[MACE-MPA-0 (machine-learned potential)] monoclinic W₅Ta₄ (C2/m): compression modulus = 307 GPa
[AM05] MnPt2 (Immm) (remark: not the ground state): magnetic moment = 1.2 μB per atom
[r2SCAN+D3(BJ)-ATM] rhombohedral CdInPSe (R3m): mean atomic volume = 27 A^3/atom
[AFQMC] trigonal SnHgS₂ (P3̄m1): atomisation energy per atom = 2.842 eV per atom